Q: What does r²SCAN give for Y₂Co₃Ni in R3̄m?
A: The formation energy from the elements is -0.18 eV atom⁻¹.

Task: estimate the r2SCAN+rVV10 result for CsInNpBr6 in P312.
Answer: formation energy from the elements -1.53 eV atom⁻¹